When an O atom (bonded to 1 In and 2 Ga; 3.05 Å from the defect) at an O vacancy holding two H (charge 0; as two H on metals; the missing O was bonded to 2 In and 1 Zn; nearest metals In at 2.0 Å, In at 2.4 Å, Zn at 3.2 Å, Ga at 3.3 Å and Ga at 3.6 Å) in amorphous form of InGaZnO₄ is calculated with HSE06 on r2SCAN geometries (remark: such values missed their lab check; a learned potential made the glass), the ¹⁷O quadrupolar coupling constant C_Q is 6.10 MHz.